crystal, space group, system, theory, remark, result
low-density a-InGaZnO4 model with ρ = 5.53 g·cm⁻³, -, "Zn atom (bonded to 4 O; 2.72 Å from the defect) at an O vacancy holding two H (charge +2; as one H on metal and a hydroxyl; the missing O was bonded to 1 In, 1 Ga and 1 Zn; nearest metals Zn at 1.9 Å, In at 2.1 Å, Ga at 2.7 Å, Zn at 3.4 Å and Zn at 3.4 Å)", LAK on r²SCAN geometries, such values missed their lab check; a learned potential made the glass, ⁶⁷Zn quadrupolar coupling constant C_Q 28.2 MHz
reaction HF + In(OH)2(PH2)(H2O) → PH3 + InF(OH)2(H2O) in aqueous solution, -, "non-ionized species at 1 mol·L⁻¹ in pure water, solvent not modeled explicitly", ωB97M-V/SMD//B3LYP-D4, checked against only a few measurements; the continuum hydrates HF too weakly, G(products) − G(reactants) at 25 °C -19.4 kJ mol⁻¹; electronic energy difference ΔEel (products minus reactants) -11.1 kJ mol⁻¹
TiN, "Fm-3m, No. 225", "interstitial iodine diffusion, at rest I takes a site of N and pushes that atom out, at the highest saddle for diffusion in three dimensions, I next to 3 N and 3 Ti, host N/Ti displaced off the lattice sites", DFT-r2SCAN, -, lower local-mode energy ħω_⊥ of iodine transverse to the path (frozen host) 25 meV; energy ħω of the higher of the two I modes transverse to the diffusion path (frozen lattice) 32 meV
clean NiAl(110) slab, -, "Cr atom (bonded to 6 C) of intact adsorbed Cr(CO)6, adsorbed at an areal density of 1.08/nm²", r²SCAN ΔSCF on r²SCAN+rVV10 geometries, "its lab check passed, but had no case like this; its calibration, in a metal, may not carry over; at best metastable, as a reacted form is lower; less sure for a transition metal in a compound", "binding energy of the Cr 2p3/2 photoemission line (zero at the Fermi level, calibrated using one measured line) 574.94 eV"
decomposition of chemisorbed or physisorbed CH2CH to surface-bound C2H2 and H on Al/Sc-terminated Al3Sc(111), -, -, rev-vdW-DF2, this method missed its lab check, activation barrier relative to the adsorbed reactant 0.45 eV
gas-phase ion-pair dissociation e⁻ + MoO2Cl(OH) → MoOCl(OH)⁺ + O⁻ + e⁻, -, -, CCSD(T)//ωB97X-D3(BJ), not checked against measurements; some of this molecule's thresholds have a large triples correction, thermochemical onset at 0 K 13.58 eV
"AlN(10-10), with one NH2 on each top Al and one H on each top N, after adsorbing 2.2 HCl per nm²", -, cell area 0.93 nm², r²SCAN+rVV10, -, number of broken back bonds per cell 0.0
the reaction CoH(PF3)* → CoH* + PF3* on Co/Si-terminated CoSi(100), -, -, RPBE//rev-vdW-DF2, this method puts whole depositions too far uphill, reaction energy at infinite separation of the adsorbed species -0.04 eV